Formula & Symmetry & Case & Method & mh* (harmonic average over directions) [m0] & Total energy per atom referenced to zero strain [meV/atom] & Uniaxial stress (tension positive) [GPa] \\
\hline
rhombohedral InGaAl2O6 & R3, No. 146 & +2.4% uniaxial strain along [0001], other dimensions held & PBEsol & 1.628 & 5.119 & 7.470 \\